Calculated properties

- WSi4C5 (P3m1, no. 156): r2SCAN lattice constant a 3.090 Å, lattice constant c 13.13 Å, density 5.450 g/cm³, mean distance to the nearest neighbour 1.899 Å
- Ru5Pt4 (I4/mmm), +2% uniaxial strain along [110]: r2SCAN lattice constant a 8.240 Å, lattice constant c 3.814 Å, density 16.49 g/cm³, mean distance to the nearest neighbour 2.660 Å, shortest distance from Pt to its first shell of neighbours 2.670 Å, longest distance from Pt to its first shell of neighbours 2.892 Å
- ordered Pb2Bi2Se2.5Te2.5 (Pm, no. 6): r2SCAN+rVV10 lattice constant a 7.536 Å, lattice constant b 4.357 Å, lattice constant c 17.42 Å, density 7.833 g/cm³, mean distance to the nearest neighbour 3.020 Å, β of the conventional cell 90.22 °
- ordered RbO4I0.5Br0.5 (I-4m2, no. 119): HSE06 lattice constant a 5.830 Å, lattice constant c 14.10 Å, density 3.504 g/cm³, mean distance to the nearest neighbour 1.904 Å, shortest distance from Rb to its first shell of neighbours 2.931 Å, longest distance from Rb to its first shell of neighbours 3.405 Å